Calculations on the gas-phase dissociative ionization e⁻ + TiEt4 → TiEt3 + C2H5⁺ + 2 e⁻ with B2GP-PLYP-D3(BJ)//ωB97X-D3(BJ) (remark: not checked against measurements) yield a thermodynamic threshold (T = 0 K) of 10.78 eV.

With r2SCAN-D4//ωB97X-D3(BJ), we obtain for the gas-phase ion-pair formation e⁻ + Si(OMe)3(Me-amd) → Si(OMe)3⁺ + Me-amd⁻ + e⁻ (Me-amd: N,N'-dimethylacetamidinato) (remark: not checked against measurements) a thermodynamic threshold (T = 0 K) of 8.68 eV.

Calculations on the gas-phase dissociative ionization e⁻ + AsH2(NiPr2) → AsH(NiPr2)⁺ + H + 2 e⁻ with r2SCAN-D4//ωB97X-D3(BJ) (remark: not checked against measurements) yield a thermodynamic threshold (T = 0 K) of 9.11 eV.

With PBE0-D3(BJ)//ωB97X-D3(BJ), we obtain for the gas-phase dissociative electron attachment e⁻ + Sn(hmds)(OH) → Sn(OH) + hmds⁻ (hmds: bis(trimethylsilyl)amido) (remark: not checked against measurements) a thermodynamic threshold (T = 0 K) of 0.98 eV.

With r2SCAN-D4//ωB97X-D3(BJ), we obtain for the gas-phase dissociative ionization e⁻ + CrO2H(NMe2) → Cr(O)H(NMe2) + O⁺ + 2 e⁻ (remark: not checked against measurements; the double hybrid and the other functionals disagree) a thermodynamic threshold (T = 0 K) of 19.54 eV.

Calculations on dissociative electron capture by isolated Nb(tBu)F₄ molecules forming NbF₄⁻ plus the tert-butyl radical with r2SCAN-D4//ωB97X-D3(BJ) (remark: not checked against measurements) yield a thermodynamic threshold (T = 0 K) of 0.64 eV.

With B2GP-PLYP-D3(BJ)//ωB97X-D3(BJ), we obtain for the gas-phase ion-pair formation e⁻ + AsMe2(NEtMe) → AsMe2⁻ + NEtMe⁺ (rearranged) + e⁻ (remark: not checked against measurements) a thermodynamic threshold (T = 0 K) of 6.98 eV.

Calculations on the gas-phase dissociative electron attachment e⁻ + Hdmamp → CH2NMe2⁻ + (CH3)2COH (parent molecule: 1-dimethylamino-2-methyl-2-propanol) with CCSD(T)//ωB97X-D3(BJ) (remark: not checked against measurements) yield a thermodynamic threshold (T = 0 K) of 3.55 eV.